Formula, System, Theory, Remark, ⁷¹Ga quadrupole coupling C_Q (eQV_zz/h) [MHz], EFG tensor asymmetry
low-density a-InGaZnO₄ model with ρ = 5.53 g·cm⁻³, "Ga atom (bonded to 4 O; 3.96 Å from the defect) at an O vacancy holding one H (charge -1; as H on metal; the missing O was bonded to 3 In and 1 Zn; nearest metals In at 1.7 Å, Zn at 2.0 Å, In at 2.5 Å, In at 2.7 Å and In at 2.8 Å)", DFT (r2SCAN), "such values missed their lab check; a learned potential made the glass; it may ionize in a larger cell; metals trap two of the electrons, and in HSE06 such forms are almost never as stable as charge +1; the sign means little, as η is near 1", 18.3, 0.95